Calculated properties

adlayer of atomic Ru on Ru(10-11), A = 0.93 nm²
functional: r2SCAN+rVV10//rev-vdW-DF2
remark: not checked against measurements
integral formation energy per adsorbate at 1.1 nm⁻², Ru(s) reference: 0.86 eV
integral formation energy per adsorbate at 15.1 nm⁻², Ru(s) reference: -0.02 eV